Computed values

HSE06 on r²SCAN geometries run on amorphous InGaZnO4 of low density (5.24 g/cm³), Ga atom (neighbours O at 1.83, 1.83 and 1.88 Å; nearest metal Ga at 3.14 Å; 1.73 Å from the defect) with the most spin in its sphere at an O vacancy (charge +1; the missing O was bonded to 2 Ga and 2 Zn; nearest metals Ga at 1.7 Å, Zn at 2.1 Å, Zn at 2.3 Å, Ga at 2.6 Å and Zn at 3.5 Å) (remark: not checked against measurements; a learned potential made the glass; the structure isn't a minimum in HSE06; this method's Ga and In couplings were 30 to 70% too small in two measured radicals; the isotropic part lacks core polarization; this form is never the stable one in HSE06) finished: isotropic hyperfine coupling a_iso of gallium-69 = 1897 MHz, gallium-69 principal hyperfine value of least magnitude = 1827 MHz, gallium-69 principal hyperfine parameter A of intermediate magnitude = 1830 MHz, ⁶⁹Ga hyperfine tensor eigenvalue of greatest magnitude = 2035 MHz
DFT (r2SCAN) run on amorphous Ga2O3, Ga atom (neighbours O at 1.84, 1.85, 1.86 and 1.95 Å; nearest metal Ga at 2.94 Å; 2.07 Å from the defect) at an O vacancy (charge +1; the missing O was bonded to 4 Ga; nearest metals Ga at 1.7 Å, Ga at 2.1 Å, Ga at 2.2 Å, Ga at 2.3 Å and Ga at 3.3 Å) (remark: not checked against measurements; a learned potential made the glass; this method's Ga and In couplings were 30 to 70% too small in two measured radicals; the isotropic part lacks core polarization; this form is never the stable one in HSE06) finished: isotropic hyperfine coupling a_iso of gallium-69 = 126 MHz, gallium-69 principal hyperfine value of least magnitude = 113 MHz, gallium-69 principal hyperfine parameter A of intermediate magnitude = 115 MHz, ⁶⁹Ga hyperfine tensor eigenvalue of greatest magnitude = 149 MHz
DFT (r2SCAN) run on amorphous Ga-Zn oxide (Ga:Zn = 1:1), Ga atom (neighbours O at 1.81, 1.85 and 1.90 Å; H at 1.62 Å; nearest metal Zn at 3.00 Å; 1.62 Å from the defect) at an O vacancy holding one H (charge 0; as H on metal; the missing O was bonded to 2 Ga and 1 Zn; nearest metals Zn at 1.8 Å, Ga at 1.9 Å, Ga at 2.1 Å, Zn at 3.4 Å and Ga at 3.5 Å) (remark: not checked against measurements; a learned potential made the glass; this method's Ga and In couplings were 30 to 70% too small in two measured radicals; the isotropic part lacks core polarization; this form is never the stable one in HSE06) finished: isotropic hyperfine coupling a_iso of gallium-69 = 434 MHz, gallium-69 principal hyperfine value of least magnitude = 415 MHz, gallium-69 principal hyperfine parameter A of intermediate magnitude = 416 MHz, ⁶⁹Ga hyperfine tensor eigenvalue of greatest magnitude = 472 MHz
DFT (r2SCAN) run on amorphous GaZnO_x (Ga/Zn = 5/1), Ga atom (neighbours O at 1.83, 1.86, 1.87, 1.94 and 2.13 Å; nearest metal Ga at 2.91 Å; 5.11 Å from the defect) at an O vacancy (charge +1; the missing O was bonded to 3 Ga; nearest metals Ga at 1.9 Å, Ga at 2.1 Å, Ga at 2.4 Å, Ga at 2.4 Å and Ga at 3.2 Å) (remark: not checked against measurements; a learned potential made the glass; this method's Ga and In couplings were 30 to 70% too small in two measured radicals; the isotropic part lacks core polarization; this form is never the stable one in HSE06) finished: isotropic hyperfine coupling a_iso of gallium-69 = 35.3 MHz, gallium-69 principal hyperfine value of least magnitude = 33.7 MHz, gallium-69 principal hyperfine parameter A of intermediate magnitude = 34.2 MHz, ⁶⁹Ga hyperfine tensor eigenvalue of greatest magnitude = 38.1 MHz
LAK on r²SCAN geometries run on amorphous InGaO_x (In/Ga = 1/5), Ga atom (neighbours O at 1.84, 1.88 and 1.89 Å; H at 1.58 Å; nearest metal Ga at 2.77 Å; 1.58 Å from the defect) at an O vacancy holding one H (charge 0; as H on metal; the missing O was bonded to 1 In and 2 Ga; nearest metals Ga at 1.8 Å, Ga at 2.0 Å, In at 2.1 Å, Ga at 3.6 Å and Ga at 3.6 Å) (remark: not checked against measurements; a learned potential made the glass; it may ionize in a larger cell; the isotropic part lacks core polarization; this form is never the stable one in HSE06) finished: isotropic hyperfine coupling a_iso of gallium-69 = 138 MHz, gallium-69 principal hyperfine value of least magnitude = 128 MHz, gallium-69 principal hyperfine parameter A of intermediate magnitude = 129 MHz, ⁶⁹Ga hyperfine tensor eigenvalue of greatest magnitude = 156 MHz